## Ti2RuZn (space group #123)
HSE results
minimum optical phonon frequency ω_min at the Γ point (imaginary modes negative): 158.2 cm⁻¹

## Ce2N2Se (space group #164), -3% biaxial strain in the (0001) plane
GGA-PBEsol results
minimum optical phonon frequency ω_min at the Γ point (imaginary modes negative): 121.9 cm⁻¹

## Ge7Si3 (space group #160), +2.4% biaxial strain in the (11-20) plane, other dimensions held
GGA-PBEsol results
minimum optical phonon frequency ω_min at the Γ point (imaginary modes negative): 50.72 cm⁻¹

## Ta2N (space group P63/mmc)
r²SCAN results
minimum optical phonon frequency ω_min at the Γ point (imaginary modes negative): 34.05 cm⁻¹

## ZrAg2In (space group P4mm)
GGA-PBEsol results
minimum optical phonon frequency ω_min at the Γ point (imaginary modes negative): 95.29 cm⁻¹

## BaTeWO6 (space group P3)
GGA-PBEsol results
minimum optical phonon frequency ω_min at the Γ point (imaginary modes negative): 65.07 cm⁻¹
mean clamped-ion dielectric constant: 4.290
n∞ (orientational average): 2.071
birefringence (ne − no): -0.427

## TiPtS2Se2 (space group #164), at 1.5 GPa
BEEF-vdW results
minimum optical phonon frequency ω_min at the Γ point (imaginary modes negative): 31.12 cm⁻¹

## Ga2AsBi (space group #160)
r²SCAN results
remark: metallic, and in good metals electrons carry most of the heat; the lattice part leaves out scattering by electrons, so may be too high
minimum optical phonon frequency ω_min at the Γ point (imaginary modes negative): 42.96 cm⁻¹
phonon thermal conductivity perpendicular to the c-axis at room temperature: 12.75 W/mK

## Cu2ZnSnS4 (space group I-4), +1% uniaxial strain along [001]
SevenNet-l3i5 (machine-learned potential) results
minimum optical phonon frequency ω_min at the Γ point (imaginary modes negative): 69.75 cm⁻¹

## Mg4CdS5 (space group #119)
PET-OMAD-S (machine-learned potential) results
minimum optical phonon frequency ω_min at the Γ point (imaginary modes negative): 51.99 cm⁻¹
mean phonon thermal conductivity κph at a temperature of 300 K: 8.847 W/mK
phonon thermal conductivity perpendicular to the c-axis at room temperature: 11.01 W/mK
directionally averaged lattice thermal conductivity at room temperature without isotope scattering: 9.092 W/mK

## Ni5Li (space group P4/mmm)
GGA-PBEsol results
minimum optical phonon frequency ω_min at the Γ point (imaginary modes negative): 90.18 cm⁻¹

## Cd3In2GaP3Se3 (space group Cm), at 3 GPa
GGA-PBEsol results
minimum optical phonon frequency ω_min at the Γ point (imaginary modes negative): 37.71 cm⁻¹

## ZrPd3 (space group #221)
EAM (force field) results
minimum optical phonon frequency ω_min at the Γ point (imaginary modes negative): 109.4 cm⁻¹

## Zn2SSe (space group #122), -0.5% biaxial strain in the (110) plane
Stillinger-Weber (force field) results
minimum optical phonon frequency ω_min at the Γ point (imaginary modes negative): 124.0 cm⁻¹

## BaPt3Cu2 (space group #191)
PET-OMat-S (machine-learned potential) results
minimum optical phonon frequency ω_min at the Γ point (imaginary modes negative): 71.98 cm⁻¹

## marcasite-type ruthenium dinitride, at 6 GPa
PET-OMAD-S (machine-learned potential) results
minimum optical phonon frequency ω_min at the Γ point (imaginary modes negative): 174.2 cm⁻¹

## Pt2AgAu (space group #10)
GGA-PBEsol results
minimum optical phonon frequency ω_min at the Γ point (imaginary modes negative): 71.68 cm⁻¹

## TaNb2Ru (space group F-43m)
GGA-PBEsol results
minimum optical phonon frequency ω_min at the Γ point (imaginary modes negative): 176.1 cm⁻¹
electron-phonon coupling strength λ: 0.271
average distance an electron travels between collisions at room temperature: 11.67 nm

## HfTaTiSi6 (space group P2)
GGA-PBEsol results
minimum optical phonon frequency ω_min at the Γ point (imaginary modes negative): 99.93 cm⁻¹
electron-phonon coupling strength λ: 0.248
average distance an electron travels between collisions at room temperature: 14.93 nm

## Lu2CS (space group P63/mmc)
HSE results
minimum optical phonon frequency ω_min at the Γ point (imaginary modes negative): 49.92 cm⁻¹

## Li2NaInCl6 (space group #146), -1.6% biaxial strain in the (10-10) plane
HSE results
minimum optical phonon frequency ω_min at the Γ point (imaginary modes negative): 81.21 cm⁻¹

## MgCuPdAu (space group #47)
GGA-PBEsol results
minimum optical phonon frequency ω_min at the Γ point (imaginary modes negative): 115.5 cm⁻¹
electron-phonon coupling strength λ: 0.106
average distance an electron travels between collisions at room temperature: 39.04 nm

## NbGeAs (space group #107)
r²SCAN results
minimum optical phonon frequency ω_min at the Γ point (imaginary modes negative): 153.3 cm⁻¹

## ZrNiSb (space group P63mc)
GGA-PBEsol results
minimum optical phonon frequency ω_min at the Γ point (imaginary modes negative): 115.2 cm⁻¹
ρab (phonon-limited, 300 K): 113.5 μΩ cm
phonon resistivity ρph parallel to c at room temperature: 18.75 μΩ cm
electron-phonon coupling strength λ: 0.255
average distance an electron travels between collisions at room temperature: 6.380 nm